Calculated properties

HSE06 predicts that BaKNiF6 (P312) has a maximum spin magnetic moment on a single atom of 1.115 μ_B.
LDA predicts that InBiSe2 (R3m, #160) has a volume of 27.4 Å3/atom.